- Mg4CdO5 (space group R-3m, #166): PBE V/N 10.4 Å³ per atom
- W4SSe7 (space group P3m1, #156), neutral S(i) defect, 36-atom simulation cell, with respect to the elemental phases: LDA (remark: doubtful: it includes the strain energy of another functional's geometry) energy of formation 1.13 eV
- Ga2AlAs3 (space group P3m1, #156), neutral V(As) defect (next to 1 Al and 3 Ga), 24-atom simulation cell, with respect to the elemental phases: SevenNet-l3i5 (machine-learned potential) energy of formation 2.89 eV
- Fe3Co (space group Cmmm, #65), (010) slab, slab thickness = 7.9 Å: MACE-MPA-0 (machine-learned potential) E_surf 2.44 J/m^2
- Sc5InN6 (space group C2/m, #12): PET-OMat-S (machine-learned potential) incompressibility 185 GPa
- ZrWTe8 (space group P422, #89), (100) slab, slab thickness = 13.2 Å: PBE E_vac − EF 4.74 eV
- KAgTe (space group P4/nmm), (100) surface, 11.8 Å film: r2SCAN+D4 (remark: doubtful: it includes the strain energy of another functional's geometry) E_surf 0.38 J/m^2
- KAgSb2S4 (space group C2), (100) surface, 13.6 Å film: r²SCAN CBM depth below vacuum 3.27 eV
- GeSi3 (space group R3m, #160): BLYP (remark: doubtful: it includes the strain energy of another functional's geometry) E_f 0.04 eV atom⁻¹
- As3P (space group R-3m, #166): PBE+D3(BJ) V/N 19.9 Å³ per atom
- InScGa2O6 (space group R3, #146): r²SCAN incompressibility 206 GPa
- TiZrS4 (space group P3m1, #156), neutral V(S) defect (site 3 of 4), 24-site supercell: LDA (remark: doubtful: the moment doesn't fit the electron count, so bands are partly filled on this k-mesh) net spin magnetisation per cell 1.714 μ_B, maximum atom-resolved spin moment 0.365 μ_B
- HfZr2TiO8 (space group Cmm2), neutral H interstitial, 24-atom cell: PBEsol (remark: doubtful) theoretical maximum bandgap in the neighbourhood of the Fermi energy 3.075 eV
- Mg4SnSiO8 (space group F-43m, #216): r²SCAN E_f -2.72 eV atom⁻¹
- TiZrC2 (space group P4/mmm, #123), (110) slab, slab thickness = 11.4 Å: r2SCAN+D3(BJ)-ATM E_surf 1.81 J/m^2
- Mo3TlTe3 (space group P6_3/m, #176): PBE theoretical E_gap (HOMO-LUMO) 0.000 eV
- TiTaO4 (space group I4_1md, #109): r2SCAN+rVV10 electronic density of states near the Fermi level (within about 0.4 eV) 0.217 states/eV per atom, spin polarization near the Fermi level 79.81 %, maximum atom-resolved spin moment 0.614 μ_B
- GaSc3N4 (space group Pm, #6): PBE V/N 13.0 Å³ per atom
- Ba2ZrSnO6 (space group P4/mmm, #123), neutral V(Ba) defect, 30-site supercell: PBEsol average nearest-neighbor outward relaxation at the defect site 0.102 Å, maximum host-atom displacement 0.140 Å
- AuZn (space group P6_3/mmc, #194), neutral V(Zn) defect, 32-atom cell, Au-rich growth conditions: PET-OMAD-S (machine-learned potential) energy of formation 0.82 eV
- LaYO3 (space group R32, #155): SevenNet-l3i5 (machine-learned potential) E_f -3.44 eV atom⁻¹
- AgCuNiSn, (110) thin film, around 9 angstroms thick, outermost tin swapped out for gold: r2SCAN+SOC E_vac − EF 4.63 eV
- WC-type NbN, (11-20) slab, slab thickness = 5.9 Å: PBE E_vac − EF 4.01 eV; vs experiment: NbN (phase not stated): work function = 3.92 eV
- Pb3SiC2, sheet: PBEsol (remark: doubtful) E_vac − EF 4.56 eV
- LiIr3 (space group Imm2, #44), Pd(Ir) defect (next to 8 Ir and 4 Li), 3.7% Pd doping: PBEsol unit-cell edge length a 2.668 Å, unit-cell parameter b 8.679 Å, c 4.655 Å, average bond length at the dopant site (12 nearest neighbors) 2.675 Å, ΔV/V (per-atom volumes) 0.025 %
- orthorhombic PtSi: revPBE electronic density of states near the Fermi level (within about 0.2 eV) 0.221 states/eV per atom
- Pb2SeTe (space group R-3m, #166): PBEsol electron effective mass m* 0.12 m0
- MoSiC2 (space group P3m1, #156), neutral V(Si) defect (site 1 of 2), 32-site supercell: r²SCAN electronic density of states near the Fermi level (within about 0.4 eV) 0.444 states/eV per atom
- HfSn2S4Se2 (space group Cm), sheet, 1 layer: PBE+D3(BJ) cleavage energy 0.34 J/m^2
- cubic SrTiO3: PBEsol unit-cell edge length a 3.891 Å; vs experiment: a = 3.92 Å (perovskite, cubic perovskite cell)
- Mn3Pt (space group P6_3/mmc, #194), (10-10) slab, slab thickness = 8.9 Å: PBEsol (remark: doubtful) density of states at the Fermi level 0.864 states/eV per atom
- ThCr2Si2-type BaRh2As2, (101) slab, slab thickness = 3.8 Å: MACE-MPA-0 (machine-learned potential) E_surf 0.81 J/m^2